DFT results

Within PBEsol on HSE06 geometries, a Co interstitial in gallium nitride (charge +1, spin 1, about C3v symmetry, nucleus: Ga with 4 N at 1.94 to 1.95 Å, 4.06 Å from the atom with the most spin, mean of 3 alike) is found to have a ⁶⁹Ga quadrupolar coupling constant CQ of 8.23 MHz and a N↑ − N↓ in the atom's Voronoi cell of 0.013 electrons.